DFT results

Q: What does LDA give for polar orthorhombic ZrO2 (space group Pca2_1) with 12.5% of the cations replaced by Gd and 12.5% by Nb (stress-free, one Zr24Gd4Nb4O64 SQS, monodomain, 1 = long axis, 3 = polarization direction with fluorite as the nonpolar reference) (remark: not checked against measurements; uncertain, as one strain is very soft)?
A: The piezoelectric constant d33 is -5.1 pm/V, the piezoelectric constant d31 is -1.6 pm/V, the piezoelectric constant d32 is -2.8 pm/V, the piezoelectric constant d15 is -2.6 pm/V and the piezoelectric constant d24 is 11.4 pm/V.

Task: estimate the LDA result for wurtzite-structure AlN with an overall cation-site La fraction of 16.7% and the dopants filling adjacent cation layers along c in turn (no applied stress or strain, Al40La8N48 cell, mono-domain) (remark: the same calculation in r2SCAN+rVV10 missed its lab check).
Answer: piezoelectric constant d33,f of a clamped film (along c) 5.83 pm/V

Q: What does RPBE//rev-vdW-DF2 give for the dissociation of adsorbed CHC into adsorbed C2 and H on the Al/Rh-terminated RhAl(110) surface (remark: not checked against measurements)?
A: The reaction energy (each species adsorbed separately) is 0.25 eV.

Q: What does r²SCAN give for Rh in Fm-3m (in shear on (110) along [001], other stresses relaxed) (remark: run without spin, though a magnetic state lies lower at the highest stress; past the first instability in r2SCAN)?
A: The stiffness of the softest long-wavelength acoustic wave (at 14% shear strain) is 40.1 GPa and the stiffness of the softest long-wavelength acoustic wave (at 24.5% shear strain) is -16.3 GPa.

Task: estimate the PBE0-D3(BJ)//ωB97X-D3(BJ) result for the gas-phase dissociation AlH(NH3) → Al(NH3) + H (remark: not checked against measurements; a structure keeps a stray imaginary mode).
Answer: bond dissociation energy at 0 K 2.89 eV

Task: estimate the r²SCAN+rVV10//rev-vdW-DF2 result for the carbon-depositing step COH* → OH* + C* on mixed cobalt/silicon-terminated CoSi(100) (remark: not checked against measurements; the surface itself rearranges; the energy of spin polarization is rev-vdW-DF2's; the slab's lower magnetic state isn't used).
Answer: reaction energy (each species adsorbed separately) -0.53 eV

Task: estimate the LDA result for LaScO3 (perovskite) ((001) epitaxial film at a biaxial misfit strain of +1%, P21/m phase, pseudocubic axes chosen so that a ≤ b) (remark: the same calculation in PBEsol on the r2SCAN+rVV10 structure missed its lab check).
Answer: optical permittivity along a 5.14, optical permittivity along b 4.98 and optical permittivity along c 5.14

Q: What does LAK on r²SCAN geometries give for an O atom (bonded to 1 In and 3 Zn at 1.94 to 2.21 Å) in a-InGaZnO (In:Ga:Zn = 1:1:2) (quenched structure 4, no defects) (remark: such values missed their lab check; a learned potential made the glass)?
A: The quadrupole coupling C_Q of ¹⁷O is 1.57 MHz.

Q: What does PBEsol give for interfacial W at coincident Mo(110)/3C-SiC(111) (Si-terminated) (A = 0.84 nm² per solute, coincidence lattice of 6:5 surface meshes, azimuthal rotation 19.5°, SiC strained by 2.3% and 0.2%) (remark: the same calculation in r2SCAN missed its lab check; an idealized interface, with no sites tried inside the SiC)?
A: The Rice-Wang change in the work of separation per solute atom (negative if embrittling) (solute on the Mo fracture surface) is -0.01 eV.

Task: estimate the PBEsol result for the band of the O-H stretch of hydrogen-bonded OH bonded to Si (the 2nd highest in wavenumber of 3 such; one mode per cell) at the reacting site before the step O-H* + O-SiMe2(NMe2)* → (O)2SiMe2* + HNMe2 (earlier: SiMe2(NMe2)2 binds at O-H and loses NMe2 as HNMe2) on amorphous SiO2 with 4.1 OH per nm² (1.5 nm² cell) (remark: not checked against measurements; one small patch, and a learned potential made the glass; rough, from few k-points).
Answer: infrared intensity (per cell, summed over both in-plane directions) 2300 km/mol

Q: What does r²SCAN+rVV10//rev-vdW-DF2 give for the surface step CH2CC(O)CCHCHC* + O* → CHCC(O)CCHCHC* + OH* on the (111) face of iridium (remark: the same calculation in rev-vdW-DF2 missed its lab check; close to its periodic image, so may depend on the cell's size; a much lower path may exist)?
A: The activation barrier from the separately adsorbed reactants is 1.46 eV.

Task: estimate the PW6B95-D3(BJ)//ωB97X-D3(BJ) result for the product complex of the gas-phase abstraction MoCl5 + SiCl3 → MoCl4 + SiCl4 (triplet) (remark: not checked against measurements).
Answer: enthalpy at 298 K relative to the separated reactants -280.3 kJ/mol

Q: What does r²SCAN give for an O atom (bonded to 1 In, 1 Ga and 1 Zn; to 1 In, 1 Ga and 2 Zn without the defect; 3.54 Å from the defect) at interstitial H (charge -1; as a hydroxyl; nearest metals Zn at 2.4 Å, Ga at 2.4 Å, Zn at 2.5 Å, In at 2.7 Å and In at 2.8 Å) in InGaZnO4 in the amorphous phase (remark: such values missed their lab check; a learned potential made the glass; metals trap two of the electrons, and in HSE06 such forms are almost never as stable as charge +1)?
A: The quadrupole coupling C_Q of ¹⁷O is 4.72 MHz and the field-gradient asymmetry η is 0.34.

Task: estimate the PBEsol ΔSCF on r²SCAN+rVV10 geometries result for a surface F atom (bonded to 2 Al; level with the surface's top heavy atom; one of 2 alike) of a-Al2O3 (7.2 F/nm²) (remark: its lab check passed, but had no case like this; one small patch, and a learned potential made the glass; the surface is metastable, as it has a lower form).
Answer: core-level F 1s binding energy (from the vacuum level, calibrated to one measured line) 692.24 eV

Task: estimate the r²SCAN result for an extra Mg atom in hydrogenated amorphous silicon carbide (SiC:H) with 42% H (charge +2 e, most stable site in each amorphous cell, cell-averaged) (remark: this method missed its lab check; the glass is a bond-switching model).
Answer: distance from Mg to its nearest atom 1.92 Å

Q: What does r²SCAN ΔSCF on r²SCAN+rVV10 geometries give for an O atom (in ClMoO2; bonded to Mo; accepting an H bond from O; one of 2 alike) of the adsorbed product of the step O-H* + MoO2Cl2 → O-MoO2Cl* + HCl on (OH + H)/Si0.5Ge0.5(100) (Si–OH and Ge–H on each dimer, alternate sides of the row) (surface concentration Γ = 0.82 nm⁻²) (remark: not checked against measurements; one random arrangement of the alloy; the product may have lower forms)?
A: The initial-state part of the O 1s shift (relative to O bonded to Mo in gaseous MoO2Cl2) is -0.66 eV.

Task: estimate the RPBE//rev-vdW-DF2 result for BO/CoAl(110) with mixed Al/Co termination (remark: the same calculation in rev-vdW-DF2 missed its lab check).
Answer: formation energy (against BH3(g), H2O(g) and H2(g)) -1.94 eV

Task: estimate the harmonic transition-state theory on r²SCAN+rVV10//rev-vdW-DF2 result for the dissociation of adsorbed SiCl3I into adsorbed SiCl3 and I on the Ni/Si-terminated NiSi(111) surface (remark: the same calculation in rev-vdW-DF2 missed its lab check on barriers).
Answer: log10 of the forward rate constant in s⁻¹ (200 °C) 7.6, log10 of the forward rate constant in s⁻¹ (300 °C) 8.5, log10 of the forward rate constant in s⁻¹ (400 °C) 9.1, log10 of the backward rate constant in s⁻¹ (300 °C, per site at unit coverages) -7.2 and log10 of the reaction probability per collision from the gas (300 °C) -3.2

Task: estimate the rev-vdW-DF2 result for H loss from cyclo[C(CH2CH3)CH2CH2CH2CHCH]* to the surface, giving cyclo[C(CH2CH3)CH2CH2CHCHCH]* + H*, on Ru(10-15) (remark: not checked against measurements).
Answer: reaction energy (each species adsorbed separately) -0.37 eV

Q: What does r²SCAN give for P substituting for Ti at the coincidence interface of C54 TiSi2(001) with Si-terminated 3C-SiC(111) (most stable site, one solute atom per 0.59 nm², matched at 3:7 surface cells, rotated by 10.7°, SiC strained by 1.6% and 1%, with a the shortest axis and c the longest) (remark: an idealized interface, with no sites tried inside the SiC; the two sides sheared, so it depends on the coverage)?
A: The shortest P-Si distance from the solute is 2.23 Å, the shortest P-Ti distance from the solute is 2.71 Å, the Bader charge of the P solute is -1.47 e, the Hirshfeld magnetic moment of the P solute is 0.00 μB and the Voronoi volume of the P solute is 15.3 Å³.

Task: estimate the ωB97X-D3(BJ) result for gaseous SnClI⁻ (doublet, anion of: chloroiodotin).
Answer: zero-point energy 0.033 eV

Task: estimate the rev-vdW-DF2 result for Ti5Si3 in P6_3/mcm (remark: not checked against measurements).
Answer: harmonic free energy of formation at 200 °C -0.745 eV/atom, harmonic free energy of formation at 300 °C -0.741 eV/atom and harmonic free energy of formation at 400 °C -0.737 eV/atom

Q: What does r²SCAN+rVV10 on rescaled rev-vdW-DF2 geometries give for one Mg atom filling a single Ir vacancy 0.3 Å beneath the Al/Ir-terminated (110) facet of IrAl (remark: the same calculation in rev-vdW-DF2 missed its lab check on pure metals)?
A: The substitution energy (Mg taken from solid Mg, Ir returned to solid Ir) is 0.30 eV and the segregation energy (from the like site 4.4 Å deep, negative if this site is favored) is -1.74 eV.

Q: What does LAK on r²SCAN geometries give for an O atom (of a hydroxyl; neighbours In at 2.13 Å (which has 6 O), In at 2.35 Å (6 O), In at 2.63 Å (6 O); H at 0.991 Å; 0.99 Å from the defect) at an O vacancy holding two H (charge +2; as one H on metal and a hydroxyl; the missing O was bonded to 3 In; nearest metals In at 1.8 Å, In at 2.5 Å, In at 2.7 Å, Zn at 3.3 Å and In at 3.5 Å) in a-InGaZnO (In:Ga:Zn = 3:1:1) (remark: such values missed their lab check; a learned potential made the glass; the sign means little, as η is near 1)?
A: The quadrupole coupling C_Q of ¹⁷O is -4.93 MHz and the field-gradient asymmetry η is 0.85.